Calculated properties

- BaAu2BiSb [No. 129], (100) surface, film 4.9 angstroms in thickness: GGA-PBEsol surface energy 0.6 J/m2
- V7Mo2 [C2/m], (100) surface, 4.5 Å film: HSE06 (remark: doubtful: it includes the strain energy of another functional's geometry) surface energy 3.0 J/m2
- Zr2Ni3CuGa2 [No. 156], (11-20) surface, film 4.1 angstroms in thickness: r²SCAN surface energy 1.9 J/m2
- Sr2AuIn3 [No. 8], (010) surface, film 9.7 angstroms in thickness: HSE12 (remark: doubtful: it includes the strain energy of another functional's geometry) surface energy 0.7 J/m2
- UIrSi3 [I4mm], (100) surface, 6.2 Å film: GGA-PBEsol surface energy 1.7 J/m2
- La2Pt2Au [P4/mbm], (100) surface, 11.5 Å film: GGA-PBEsol surface energy 1.3 J/m2
- CaLa4Te5 [No. 139], (001) surface, film 16.0 angstroms in thickness: GGA-PBEsol surface energy 0.5 J/m2
- LaScGa2 [No. 225], (110) surface, film 12.5 angstroms in thickness: PET-OMat-S (machine-learned potential) surface energy 0.9 J/m2
- double perovskite Ca2FeOsO6, (010) surface, film 8.3 angstroms in thickness: PET-OMat-S (machine-learned potential) surface energy 1.2 J/m2
- VTlF2 [No. 166], (11-20) surface, film 6.5 angstroms in thickness: r²SCAN surface energy 0.7 J/m2
- Ca3MgIn4 [No. 123], (110) surface, film 7.9 angstroms in thickness: HSE06 (remark: doubtful: it includes the strain energy of another functional's geometry) surface energy 0.6 J/m2
- Rh2Cu2Zn3 [No. 166], (0001) surface, film 12.0 angstroms in thickness: HSE06 (remark: doubtful: it includes the strain energy of another functional's geometry) surface energy 1.3 J/m2